DFT results

methylated amorphous SiO2 with 2.8 Si-CH3/nm² and 1.4 OH/nm² (model of SiOCH), reaction [C7H5O2]* + Ru(EtCp)2 → EtCp* + [C7H5O2]Ru(EtCp) (Ru(EtCp)2 = bis(ethylcyclopentadienyl)ruthenium) at a full inhibitor layer of benzoic acid (bound by PhCOOH + OH* → C7H5O2* + H2O; 0.7 per nm²), 1.45 nm² slab cell, gas phase at 10 Pa by transition-state theory on rev-vdW-DF2//r²SCAN+rVV10 (remark: not checked against measurements; a higher saddle may lie on the way; from a constrained structure, not a true saddle; one patch of a glass that a learned potential made; the slab may have a lower form; with estimated vibrations) → log10 of the site-normalized net reaction rate in s⁻¹ at 150 °C, with competing channels neglected -39.9, log10 of the site-normalized net reaction rate in s⁻¹ at 250 °C, with competing channels neglected -32.5, log10 of the site-normalized net reaction rate in s⁻¹ at 350 °C, with competing channels neglected -27.5
bare Mo(110), reaction MoCp2H2 → C10H11Mo* + H* (by C-H scission; MoCp2H2 = bis(cyclopentadienyl)dihydridomolybdenum) at a full inhibitor layer of acetylacetone (enol) (bound by Hacac → C5H7O2* + ½ H2; 3.3 per nm²), 1.54 nm² cell, gas at 10 Pa by transition-state theory on rev-vdW-DF2//r²SCAN+rVV10 (remark: not checked against measurements; a higher saddle may lie on the way; a product has no bond to the surface, and might desorb; with estimated vibrations) → log10 of the site-normalized net reaction rate in s⁻¹ at 150 °C, with competing channels neglected -37.9, log10 of the site-normalized net reaction rate in s⁻¹ at 250 °C, with competing channels neglected -30.9, log10 of the site-normalized net reaction rate in s⁻¹ at 350 °C, with competing channels neglected -26.1
bare Ru(0001), reaction MoO2Cl2 → MoOCl2* + O* at a full inhibitor layer of bis(dimethylamino)dimethylsilane (bound by SiMe2(NMe2)2 → SiC6H17N2* + ½ H2; 1.9 per nm²), 1.57 nm² cell, gas at 10 Pa by transition-state theory on r²SCAN+rVV10 (remark: not checked against measurements; from a constrained structure, not a true saddle; the adsorbed precursor is ionized, so this holds only at about one per cell; the inhibitors move aside, over an unknown barrier; the product can fall back, so it assumes a further step that takes 1 s; the rate leaves out the wait in a deeper state, so may be far too fast; the top may be a constrained point on the way into the layer; with estimated vibrations) → log10 of the site-normalized net reaction rate in s⁻¹ at 250 °C, with competing channels neglected 4.2, log10 of the site-normalized net reaction rate in s⁻¹ at 400 °C, with competing channels neglected 3.2, log10 of the site-normalized net reaction rate in s⁻¹ at 550 °C, with competing channels neglected 0.3
amorphous HfO2 with 6.7 OH per nm², reaction MoO2Cl2 → MoO2Cl* + Cl* at a full inhibitor layer of 3-hexyne (bound by hexyne + H* → C6H11*; 2.5 per nm²), 1.19 nm² cell, gas at 10 Pa by transition-state theory on rev-vdW-DF2//r²SCAN+rVV10 (remark: not checked against measurements; from a constrained structure, not a true saddle; one patch of a glass that a learned potential made; the product can fall back, so it assumes a further step that takes 1 s; the true top may be higher; with estimated vibrations) → log10 of the site-normalized net reaction rate in s⁻¹ at 250 °C, with competing channels neglected -9.8, log10 of the site-normalized net reaction rate in s⁻¹ at 400 °C, with competing channels neglected -10.7, log10 of the site-normalized net reaction rate in s⁻¹ at 550 °C, with competing channels neglected -11.2
amorphous Si3N4 with surface densities of 4.3 NH2 and 4.3 NH per nm², reaction Mo(CO)6 → MoC6O6(NH2)* (in which the surface's Si-N bond parts, with what it took from the surface in brackets) at a full inhibitor layer of pivalic acid (bound by tBuCOOH + NH2* → C5H9O2* + NH3; 3.4 per nm²), 1.16 nm² slab cell, gas phase at 10 Pa by transition-state theory on rev-vdW-DF2//r²SCAN+rVV10 (remark: not checked against measurements; from a constrained structure, not a true saddle; its edge-sharing tetrahedra may be unusually reactive; one patch of a glass that a learned potential made; the final products' energy is unknown; the slab has a lower form; with estimated vibrations) → log10 of the site-normalized net reaction rate in s⁻¹ at 150 °C, with competing channels neglected -60.6, log10 of the site-normalized net reaction rate in s⁻¹ at 250 °C, with competing channels neglected -49.1, log10 of the site-normalized net reaction rate in s⁻¹ at 350 °C, with competing channels neglected -41.3
clean tungsten (110) surface, reaction C2H5O* → C2H5* + O* at a full inhibitor layer of ethanol (bound by EtOH → C2H5O* + ½ H2; 6.7 per nm²), 1.48 nm² of surface per supercell by transition-state theory on rev-vdW-DF2//r²SCAN+rVV10 (remark: r2SCAN+rVV10 missed its lab check on layers' densities and losses; a lower path may exist; the loss may only thin the layer; the products may lie far above their lowest places) → log10 of the site-normalized net reaction rate in s⁻¹ at 150 °C, with competing channels neglected 4.4, log10 of the site-normalized net reaction rate in s⁻¹ at 250 °C, with competing channels neglected 6.1, log10 of the site-normalized net reaction rate in s⁻¹ at 350 °C, with competing channels neglected 7.3, log10 of the site-normalized net reaction rate in s⁻¹ at 450 °C, with competing channels neglected 7.7
AlN(0001) with 0.75 ML NH2 + 0.25 ML NH3 on the surface Al atoms, reaction N-H* + MoOF4 → N-MoOF3* + HF, 1.00 nm² slab cell, gas phase at 10 Pa by transition-state theory on rev-vdW-DF2//r²SCAN+rVV10 (remark: this method missed its lab check on sticking probabilities; an unconfirmed saddle; includes a surface proton's move; other bonds change too; the polar slab has an unscreened field; the saddle may be that of another motion; with estimated vibrations) → log10 of the site-normalized net reaction rate in s⁻¹ at 150 °C, with competing channels neglected 1.6, log10 of the site-normalized net reaction rate in s⁻¹ at 250 °C, with competing channels neglected 1.3, log10 of the site-normalized net reaction rate in s⁻¹ at 350 °C, with competing channels neglected 1.1, log10 of the site-normalized net reaction rate in s⁻¹ at 450 °C, with competing channels neglected 1.0
bare TiN(100), reaction Ru(EtCp)(dmpd) → Ru(EtCp)* + dmpd* (Ru(EtCp)(dmpd) = (2,4-dimethylpentadienyl)(ethylcyclopentadienyl)ruthenium) at a full inhibitor layer of butanal (bound by butanal → C4H7O* + ½ H2; 5.6 per nm²), less one molecule per cell,, 1.78 nm² cell, gas at 10 Pa by transition-state theory on optB88-vdW//r²SCAN+rVV10 (remark: not checked against measurements; from a constrained structure, not a true saddle; the final products' energy is unknown; with estimated vibrations) → log10 of the site-normalized net reaction rate in s⁻¹ at 150 °C, with competing channels neglected -57.7, log10 of the site-normalized net reaction rate in s⁻¹ at 250 °C, with competing channels neglected -47.0, log10 of the site-normalized net reaction rate in s⁻¹ at 350 °C, with competing channels neglected -39.6
amorphous Al2O3 with 7.2 OH per nm², reaction O-H* + SiH3Cl → O-SiH3* + HCl, 1.11 nm² cell, gas at 10 Pa by transition-state theory on optB88-vdW//r²SCAN+rVV10 (remark: r2SCAN+rVV10 missed its lab check on sticking probabilities; a higher saddle may lie on the way; includes a surface proton's move; one patch of a glass that a learned potential made; other bonds change too; the saddle may be that of another motion; the slab has a lower form) → log10 of the site-normalized net reaction rate in s⁻¹ at 150 °C, with competing channels neglected 2.0, log10 of the site-normalized net reaction rate in s⁻¹ at 250 °C, with competing channels neglected 1.5, log10 of the site-normalized net reaction rate in s⁻¹ at 350 °C, with competing channels neglected 1.3, log10 of the site-normalized net reaction rate in s⁻¹ at 450 °C, with competing channels neglected 1.1
amorphous TiO2 surface with an OH density of 4.1 nm⁻², reaction O-[C4H12NSi]* + Ru(EtCp)2 → O-Ru(EtCp)* + [C4H12NSi]EtCp* (Ru(EtCp)2 = bis(ethylcyclopentadienyl)ruthenium) at a full inhibitor layer of bis(dimethylamino)dimethylsilane (bound by SiMe2(NMe2)2 + H* → SiC4H12N* + C2H7N; 2.0 per nm²), less one molecule per cell,, 1.46 nm² slab cell, gas phase at 10 Pa by transition-state theory on rev-vdW-DF2//r²SCAN+rVV10 (remark: not checked against measurements; an unconfirmed saddle; one patch of a glass that a learned potential made; the product can fall back, so it assumes a further step that takes 1 s; with estimated vibrations) → log10 of the site-normalized net reaction rate in s⁻¹ at 150 °C, with competing channels neglected -38.5, log10 of the site-normalized net reaction rate in s⁻¹ at 250 °C, with competing channels neglected -34.0, log10 of the site-normalized net reaction rate in s⁻¹ at 350 °C, with competing channels neglected -30.9
bare WC(0001), ending in W, reaction Hf(NMe2)4 → C8H23HfN4* + H* (by C-H scission; Hf(NMe2)4 = tetrakis(dimethylamido)hafnium), 0.88 nm² slab cell, gas phase at 10 Pa by transition-state theory on r²SCAN+rVV10 (remark: this method missed its lab check on sticking probabilities; crowded by its periodic images) → log10 of the site-normalized net reaction rate in s⁻¹ at 150 °C, with competing channels neglected 4.1, log10 of the site-normalized net reaction rate in s⁻¹ at 250 °C, with competing channels neglected 4.1, log10 of the site-normalized net reaction rate in s⁻¹ at 350 °C, with competing channels neglected 4.0, log10 of the site-normalized net reaction rate in s⁻¹ at 450 °C, with competing channels neglected 4.0
Cu2O(100) with 5.6 bridging OH per nm² (a model of copper's native oxide), reaction O-H* + MoCp2H2 → O-MoH2(C5H5)* + CpH (with that O pulled off the surface; MoCp2H2 = bis(cyclopentadienyl)dihydridomolybdenum), 1.43 nm² cell, gas at 10 Pa by transition-state theory on r²SCAN+rVV10 (remark: this method missed its lab check on sticking probabilities; other bonds change too; with estimated vibrations) → log10 of the site-normalized net reaction rate in s⁻¹ at 150 °C, with competing channels neglected -10.2, log10 of the site-normalized net reaction rate in s⁻¹ at 250 °C, with competing channels neglected -8.5, log10 of the site-normalized net reaction rate in s⁻¹ at 350 °C, with competing channels neglected -7.3, log10 of the site-normalized net reaction rate in s⁻¹ at 450 °C, with competing channels neglected -6.4
clean copper (111) surface, reaction MoO2Cl2 → MoO2Cl* + Cl* at a full inhibitor layer of 3-hexyne (bound by hexyne → C6H9* + ½ H2; 2.7 per nm²), less one molecule per cell,, 1.48 nm² slab cell, gas phase at 10 Pa by transition-state theory on rev-vdW-DF2//r²SCAN+rVV10 (remark: not checked against measurements; from a constrained structure, not a true saddle; the inhibitors move aside, over an unknown barrier; the product can fall back, so it assumes a further step that takes 1 s; with estimated vibrations) → log10 of the site-normalized net reaction rate in s⁻¹ at 250 °C, with competing channels neglected 1.2, log10 of the site-normalized net reaction rate in s⁻¹ at 400 °C, with competing channels neglected -1.9, log10 of the site-normalized net reaction rate in s⁻¹ at 550 °C, with competing channels neglected -3.8
amorphous WO3 surface bearing 4.1 OH groups per square nanometer, a model of the native oxide on W metal, reaction O-H* + Ru(dmpd)2 → O-Ru(dmpd)* + Hdmpd (Ru(dmpd)2 = bis(2,4-dimethylpentadienyl)ruthenium), 1.46 nm² slab cell, gas phase at 10 Pa by transition-state theory on r²SCAN+rVV10 (remark: this method missed its lab check on sticking probabilities; a lower path may exist; one patch of a glass that a learned potential made; the saddle may be that of another motion) → log10 of the site-normalized net reaction rate in s⁻¹ at 150 °C, with competing channels neglected 4.2, log10 of the site-normalized net reaction rate in s⁻¹ at 250 °C, with competing channels neglected 4.1, log10 of the site-normalized net reaction rate in s⁻¹ at 350 °C, with competing channels neglected 4.1, log10 of the site-normalized net reaction rate in s⁻¹ at 450 °C, with competing channels neglected 4.0
hydroxylated m-ZrO2(-111), bridging OH coverage 4.5 nm⁻², reaction Ru(tmm)(CO)3 → Ru(tmm)(CO)2* + CO (Ru(tmm)(CO)3 = tricarbonyl(trimethylenemethane)ruthenium) at a full inhibitor layer of acetic acid (bound by AcOH + OH* → C2H3O2* + H2O; 4.5 per nm²), 1.33 nm² slab cell, gas phase at 10 Pa by transition-state theory on optB88-vdW//r²SCAN+rVV10 (remark: not checked against measurements; from a constrained structure, not a true saddle; the final products' energy is unknown; with estimated vibrations) → log10 of the site-normalized net reaction rate in s⁻¹ at 150 °C, with competing channels neglected -33.2, log10 of the site-normalized net reaction rate in s⁻¹ at 250 °C, with competing channels neglected -27.0, log10 of the site-normalized net reaction rate in s⁻¹ at 350 °C, with competing channels neglected -22.7